DFT results

VB2O4 (P2_1/c) | r²SCAN+U | density: 3.88 g/cm³ | energy above competing phases: 54 meV/atom
Ru3Si7 (Im-3m) | r²SCAN, from the optical spectrum | plasma energy of the free electrons: 2.99 eV
Ir2In3 (P-3m1) | r2SCAN | bulk modulus: 150 GPa
monoclinic Cu2SiS3, (13-3) surface plane | r2SCAN (remark: may be polar) | surface energy: 0.50 J/m2